Calculated properties

Si (Fd-3m), interstitial Ge at the perfect 60° dislocation, Burgers vector 1/2⟨110⟩, line along ⟨110⟩, glide plane (111), core structure: glide set, with a 5/7 ring and its core atoms paired along the line, one defect per 15.4 Å of line | HSE06 on r2SCAN geometries (remark: the same calculation in r2SCAN missed its lab check) | binding energy to the dislocation (positive = attractive) at a Fermi level 0.23 eV above the VBM: 1.64 eV | binding energy to the dislocation (positive = attractive) at a Fermi level 0.73 eV above the VBM: 2.43 eV
monoclinic ZrO2, substitutional scandium on the zirconium site (Sc(Zr)), charge 0, spin 1/2, about C1 symmetry, nucleus: O with 2 Zr at 2.02 to 2.13 Å and 1 Sc at 2.06 Å, 2.79 Å from the atom with the most spin | DFT-HSE06 (remark: a lower, rearranged state exists) | p-projected spin magnetization within the atom's PAW sphere: 0.024 electrons
gallium zinc oxide (amorphous, 1 Ga per 2 Zn), O atom (bonded to 3 Zn; 2.98 Å from the defect) at an O vacancy holding one H (charge -1; as H on metal; the missing O was bonded to 1 Ga and 3 Zn; nearest metals Zn at 1.8 Å, Zn at 1.9 Å, Zn at 1.9 Å, Ga at 2.3 Å and Zn at 3.2 Å) | DFT-r2SCAN (remark: such values missed their lab check; a learned potential made the glass; metals trap two of the electrons, and in HSE06 such forms are almost never as stable as charge +1) | oxygen-17 quadrupolar coupling C_Q: 4.54 MHz | electric field gradient asymmetry parameter: 0.77
AuAl2 (Fm-3m, no. 225), unsupported nanowire of diameter 0.83 nm with its axis along [100], made, wire stoichiometry Al12Au6, 18 atoms in the 1D unit cell | PBEsol on rescaled r2SCAN geometries (remark: not checked against measurements) | energy per atom relative to the bulk crystal at 0 K: 0.825 eV per atom | excess energy per unit nominal surface area at 0 K: 1.52 J/m^2
ALD surface step Si2H6* + Cl* → SiH3SiH2* + HCl* on Rh(211) with 5.6 nm⁻² of preadsorbed Cl, in-plane cell area 1.07 nm² | RPBE//rev-vdW-DF2 (remark: not checked against measurements; an adsorbed state may be short-lived; only a state on top of the layer, and a chemisorbed one may have been missed; it may split as it lands; a bond is so stretched that an adsorbate may be little more than its pieces) | reaction energy with each species adsorbed separately: -0.65 eV
Mg on an Al site at the Σ5 (310)[001] symmetric tilt grain boundary of θ-phase CuAl2, 1 solute atom per 0.91 nm² | RPBE (remark: not checked against measurements) | solute-induced change in the work of separation per solute atom in the Rice-Wang model, lowest-energy site on either fracture surface (negative = embrittling): 0.06 eV
TiC (Fm-3m, no. 225), substitutional gallium on the carbon site (Ga(C)), chemical-potential range limited by precipitation of the pure elements or by vacancies forming spontaneously, without other compounds as competing phases | optB86b-vdW on r2SCAN geometries (remark: not checked against measurements) | heat of solution of bulk gallium at the Ti-rich limit: 2.73 eV | heat of solution of bulk gallium at the C-rich limit: 3.59 eV
ZrF4(100) in the β phase, ligand transfer F* + TiBr4 → Br* + TiFBr3, which hands Br to a top Zr atom (originally bonded to 6 F), surface area of 1.54 nm² per cell | r2SCAN+rVV10 (remark: the saddle may be that of another motion) | Bader charge of the reacting Zr atom at the transition state: 2.79 e | Bader charge of the reacting F atom at the transition state: -0.75 e | Bader charge of the reacting Ti atom at the transition state: 2.02 e | Bader charge of the reacting Br atom at the transition state: -0.55 e
amorphous In-Zn oxide (In:Zn = 2:1), H atom (neighbours In at 1.86 Å (which has 5 O), Zn at 2.14 Å (4 O); nearest O at 2.62 and 2.85 Å) at an O vacancy holding one H (charge +1; as H on metal; the missing O was bonded to 2 In and 2 Zn; nearest metals Zn at 2.2 Å, Zn at 2.3 Å, In at 2.3 Å, In at 2.6 Å and In at 3.0 Å) | HSE06 on r2SCAN geometries (remark: such values missed their lab check, which had only other elements; a learned potential made the glass) | ²H quadrupole coupling C_Q (eQV_zz/h): 0.041 MHz | electric field gradient asymmetry parameter: 0.07
dissociation step *Al(CH3)3 → *Al(CH3)2 + *CH3 on Cl/Mo(110) with 5.3 Cl atoms per nm² already on the surface, in-plane cell area 1.12 nm² | harmonic transition-state theory on RPBE//rev-vdW-DF2 (remark: the layer rearranges into a higher form than its reference, and a lower one may exist; may be too fast, as any rise to the separated fragments isn't counted) | log10(s_r) at 300 °C, with s_r the reactive sticking coefficient without blocking by the layer: -11.5
ordered AlSb0.5As0.5 (P-4m2, no. 115), substitutional selenium on the antimony site (Se(Sb)), alloy with ordered site occupancies | HSE06 + a hydrogenic model with r2SCAN's band mass (remark: spin-orbit coupling matters here, and is left out; this method missed its lab check) | (+1/0) charge transition level above the VBM: 1.32 eV | (+1/0) charge transition level below the CBM: 0.02 eV
ZnInGaO4 (R3m), Mg on Ga's site, ordered model, charge -1, no free-carrier scattering, 1e20 defects/cm³, 300 K, relaxation-time approximation | HSE06 (partly with r2SCAN force constants) + T-matrix and Boltzmann transport (remark: the same calculation in r2SCAN missed its lab check on dopants that give free carriers; the defect's scattering is probably a little low; the real, disordered material conducts heat much less well) | Λ_ph at 50% cumulative κ_ph: 150 nm
the aqueous cleavage of the Si-N bond of SiF3-NHCH3 (a cluster model of SiCN) by F⁻, 3 further explicit waters, etchant at 1 mol/L, associative path | LC-ωPBE-D3(BJ)/SMD//B3LYP-D4 (remark: this method missed its lab check; no saddle was found, so a constrained structure stands in for it) | ΔG_TS1 relative to the sum of the isolated reactants (Si–F bond making, T = 25 °C): 29.8 kJ mol⁻¹
AlN(10-10) (clean surface), W atom (in C10H24N3W; bonded to 3 N, and to 3 N and Al of the surface) of reacted W(NtBu)2(NMe2)2 (split into C10H24N3W (on Al and N) and C2H6N (on Al)), surface coverage 0.59 nm⁻² | HSE06 ΔSCF on r2SCAN+rVV10 geometries (remark: its lab check passed, but had no case like this; its calibration, in a metal, may not carry over; other products may be lower; less sure, as electrons probably drifted into a level that the hole pulls down; less sure for a transition metal in a compound) | W 4f7/2 core ionization energy (relative to the vacuum level of the surface with no adsorbate, calibrated using one experimental peak): 39.15 eV
indium gallium oxide (amorphous, 1 In per 2 Ga), H on metal at an O vacancy holding one H (charge +1) | LAK on r2SCAN geometries (remark: such values missed their lab check, which had only other elements; a learned potential made the glass; some sites aren't minima in HSE06; some sites include a lasting rearrangement of the glass) | mean magnitude of the nuclear quadrupole coupling constant C_Q of ²H over the 3 sites bonded to 2 In and 1 Ga: 0.063 MHz | mean magnitude of the nuclear quadrupole coupling constant C_Q of ²H over the 7 sites bonded to 1 In and 1 Ga: 0.072 MHz
InP (P63mc, no. 186), WZ, (10-10)[-12-10] shear loading, other σ_ij = 0 | DFT-PBEsol (remark: not checked against measurements) | engineering shear strain γ_m corresponding to the stress maximum: 24.5 %